Calculated properties

Calculations on an N dangling bond (backed by two Ga and one Al) near the interface of Si₃N₄ on the polar faces of Al₀.₂₅Ga₀.₇₅N (1.0 Å into the Al0.25Ga0.75N from interface 2, the N face, (000-1), of Al0.25Ga0.75N against Si3N4, total charge 0, reaction: N• + H2 → N-H + H) with LC-ωPBE (remark: one path at one site in one model; the dangling bond's spin starts on another atom; the bonds that change differ from those named; the released atom ends up bonded, not free; an end point may not be fully relaxed; not checked against measurements) yield a reaction energy from separated reactants to separated products of 0.12 eV.